DFT results

Q: What does DFT-PBEsol give for a film with its surfaces parallel to the (100) planes of Rb$_{2}$AuCuTe$_{2}$ (film thickness ~8 Å, plane indexed on the ordered lattice, Tl replacing the outermost Rb atoms)?
A: The share of 589 nm light that the free film absorbs is 9.768 % and the share of 193 nm light that the free film absorbs is 7.282 %.

Q: What does DFT-HSE06 give for the SiN$_{2}$ (001) surface (space group Pa$\bar{3}$, No. 205) (film thickness 8.9 Å)?
A: The share of 589 nm light that the free film absorbs is 0.000 % and the share of 193 nm light that the free film absorbs is 2.645 %.